Ge5 Rh3 U2 (space group Cmc21, No. 36) by r2SCAN → formation enthalpy -0.60 eV per atom
Mn1 Si16 Ti15 (space group Cm, No. 8) by LDA → crystallographic density D_x 4.53 g/cm³, ΔE vs. competing phases 47 meV/atom, N(E_F) 0.40 per eV per atom
argyrodite Ag9GaSe6 (space group P213, No. 198) by r2SCAN+rVV10 → modulus of rigidity (G) 13 GPa, Young's modulus 37 GPa
Cu4 Hg1 S8 Si2 Zn1 (space group P-42m, No. 111) by r2SCAN → V/N 18.6 Å³/atom
Ga2 Ni1 Zr6(11-20) (space group P-62m, No. 189) by r2SCAN → E_ad of H using r²SCAN -1.25 eV
Sc5PSe4 (space group I4/m) by r2SCAN+rVV10 → V/N 19.9 Å³/atom
Rh2 Sb1 Sn1 (space group Pmc21, No. 26) by r2SCAN → modulus of rigidity (G) 67 GPa, Young's modulus 174 GPa
Ca6Pd5 (space group Immm), (100) surface by r2SCAN → vacuum work function 2.91 eV
B2 Fe1 Rh3 Ru2 Ti2(111) (space group Pbam, No. 55) by r2SCAN → specific surface energy 2.84 J/m^2
Er4S3 (space group R-3m), (01-18) surface by r2SCAN (remark: on (01−18), with the saddle 0.10 eV below the gas) → ΔE‡_diss from H2(g) (r²SCAN) 0 eV
Fe5Zn3 (space group Cmmm) by r2SCAN → formation enthalpy 0.00 eV per atom
SrMg(CO3)2 (space group R-3c) by HSE06 → computed min. direct gap 7.23 eV
Hf3 S6 Sc1 (space group C2/m, No. 12) by r2SCAN+rVV10 → crystallographic density D_x 6.50 g/cm³, ΔE vs. competing phases 15 meV/atom, cohesion energy 6.16 eV per atom, N(E_F) 0.46 per eV per atom
Fe5Ni3 (space group Cmmm) by r2SCAN → maximum local magnetic moment 2.95 Bohr magnetons, J_s 2.09 T, lowest energy among non-FM spin configurations, referenced to FM 92 meV per magnetic atom [experiment: Fe0.625Ni0.375 (alloy): saturation moment per atom 1.914 μB (2 K, mean moment, mainly fcc)]
Mn1 O48 Pb16 Zr15(010) (space group P1, No. 1) by r2SCAN (remark: may be polar) → specific surface energy 1.03 J/m^2
In1 Se3 Y1 (space group Cmc21, No. 36) by rev-vdW-DF2 → total magnetic moment per atom 0.00 μB/atom
Ca2Ta2O7 (calcium pyrotantalate) (space group P21/c, No. 14) by r2SCAN → modulus of rigidity (G) 30 GPa, Young's modulus 81 GPa
Sr2MgWO6 (strontium magnesium tungstate) (space group I4/m, No. 87) by an optimally tuned hybrid (PBE-based) → SR exact-exchange weight from optimal tuning 24.5 %, spread of the Wannier function used for tuning 1.24 Å²
Ag8 In8 Se1 Te15 (space group C2, No. 5) by HSEsol → total magnetic moment per atom 0.00 μB/atom
Mn1 Si2 Ti1(021) (space group Pbam, No. 55) by r2SCAN → specific surface energy 1.95 J/m^2
Rh4 Ru1(231) (space group I4/m, No. 87) by r2SCAN → specific surface energy 2.63 J/m^2
olivine-type CaFeSiO4, ion: Cu, by: interstitial, directions: 1 by r2SCAN+U (on a learned potential's structures, which DFT didn't relax again where its forces were small, with any size correction from that potential's own relaxations) → copper interstitial migration energy along the most favorable pathway 1.136 eV
ordered Ge0.5Si0.5S2 (space group I-4, No. 82), carbon at an interstitial site by r2SCAN (remark: with one S atom pushed out of its site) → relaxation volume Ω_rel of an interstitial carbon atom 10.3 Å3
Gd2Si2O7 (gadolinium pyrosilicate) (space group P21/c, No. 14), boron at an interstitial site by r2SCAN (remark: may include the filling of a band, with the framework broken) → binding energy of an extra boron atom to the host lattice -3.24 eV